Calculated properties

Within GGA-PBEsol, Co2 Ge1 Ni1 Si1 [#156] (+4.5% [11-20]/[0001] shear strain) is found to have a density of states within about 0.2 eV of the Fermi energy of 0.772 states/eV per atom, a strain-induced change in total energy of 5.267 meV per atom and a shearing stress (τ) of 3.153 GPa.
Within r²SCAN, Si4 Ti1 V1 [#22] (pressure: 3 GPa) is found to have a density of states within about 0.2 eV of the Fermi energy of 0.307 states/eV per atom.
Fe1 Ni3 [#166] (+1% biaxial strain parallel to (0001)) was studied in GGA-PBEsol, where its density of states within about 0.2 eV of the Fermi energy equals 1.218 states/eV per atom, its average vF equals 2.650 10⁵ m/s, its degree of spin polarisation around EF equals -68.59 %, its largest on-site spin moment equals 2.480 μB, its strain-induced change in total energy equals 2.798 meV per atom and its avg. in-plane stress (+ = tension) equals 4.460 GPa. As measured, unstrained Fe1 Ni3 (Cu3Au type, Pm-3m) has an ordered moment of 2.99 μB (for Fe, ordered state).
Within DFT-LDA, O6 Pb2 Ru1 Sn1 [#123] is found to have a density of states within about 0.2 eV of the Fermi energy of 0.422 states/eV per atom.
Co1 La2 O6 Zr1 [#123] was studied in GGA-PBEsol, where its density of states within about 0.2 eV of the Fermi energy equals 0.186 states/eV per atom, its degree of spin polarisation around EF equals -21.48 % and its largest on-site spin moment equals 0.400 μB.
Within r²SCAN, Ca1 O3 Pb1 [#221] (remark: doubtful) is found to have a density of states within about 0.2 eV of the Fermi energy of 0.066 states/eV per atom.
Within GGA-PBE, Ge2 Ir1 Ni3 Si2 [#6] (+1% biaxial strain parallel to (001)) is found to have a density of states within about 0.2 eV of the Fermi energy of 0.307 states/eV per atom, a strain-induced change in total energy of 2.219 meV per atom and an avg. in-plane stress (+ = tension) of 2.443 GPa.
Within GGA-PBEsol, As1 P1 Pb1 Ru1 [#156] is found to have a density of states within about 0.2 eV of the Fermi energy of 0.543 states/eV per atom and an average vF of 5.265 10⁵ m/s.
C1 Si1 Sn1 Ta1 [#25] (-1% strain applied along the [001] axis) was studied in GGA-PBE, where its density of states within about 0.2 eV of the Fermi energy equals 0.639 states/eV per atom.
Within GGA-PBE, Cu1 In2 Sn2 [#15] (remark: doubtful: the k-mesh, or the interpolation on it, may be too coarse) is found to have a density of states within about 0.2 eV of the Fermi energy of 0.347 states/eV per atom.
Within PBEsol+SOC, diamond-cubic Ge [Fd-3m] is found to have a density of states within about 0.2 eV of the Fermi energy of 0.019 states/eV per atom.
Within AM05, V2GaN MAX phase (+2% [0001] uniaxial strain, lateral dimensions fixed) is found to have a density of states within about 0.2 eV of the Fermi energy of 0.803 states/eV per atom.